First-principles data

crystal	symmetry	system	functional	remark	calculated E_g^dir [eV]
HgZnS2	Pmc21	(010) surface plane, 13.8 Å film	vdW-DF-C09	-	1.230
AlB2N3	P63/mcm	-	r2SCAN+rVV10	-	3.542
InAl4Sb5	I-4	(100) surface plane, 19.7 Å film	TASK	-	0.769
Rb2AuCuTe2	C2/m	(010) surface plane, 8.1 Å film	MGGAC	-	0.303
YAgS2	C2/m	-	HSE06	-	3.048
GaAlCl4	P21/c	(001) surface, 4.7 Å film	PBEsol	-	4.445
In2PSb	-	(110) surface slab, about 9 Å thick	r2SCAN	-	1.321
AgCdAlTe3	Cm	-	HSE06	-	1.297
BeHgS2	R3m	(11-20) surface plane, 5.6 Å film	HSE12	-	3.175
La3ScO6	Amm2	(010) surface plane, 18.7 Å film	optPBE-vdW	-	2.599
Fr2TlAlF6	Fm-3m	(110) surface plane, 6.4 Å film	HSE06	-	6.074
LiLuTe2	R-3m	-	HISS+SOC	-	3.130
YbOBr	P4/nmm	-	sX-LDA	4f levels left out	5.321
Sr2SeBr2	R-3m	nanosheet, 3 layers	HSE12	-	5.051
Rb2NaP	P63/mmc	(10-10) surface, 9.1 Å film	sX-LDA	doubtful: the gap is so narrow that the bands may be crossed or inverted	0.152
K2LiInAs2	Cmce	(110) surface plane, 14.8 Å film	HSE06	-	1.358
Hg2Zn2S3Te	P3m1	(11-20) surface plane, 4.0 Å film	HISS	-	3.274
RhBr3	C2/m	sheet, 4 layers	TASK	-	1.710
Li2PtBr6	P-31m	-	r2SCAN+D3(BJ)	-	1.938
AlBP2	Pmn21	-	HSE06	-	1.307
SrCo4Ge6	I-42m	(001) surface plane, 8.5 Å film	HSE06	-	0.213
CsPbBiCl6	P312	(11-20) surface plane, 11.0 Å film	r2SCAN	-	3.688
Hf4TiSSe9	Cm	sheet, 2 layers	HSEsol	-	0.867
Cs3Rb2CuSb2	R-3m	(11-20) surface plane, 12.5 Å film	r2SCAN	-	0.640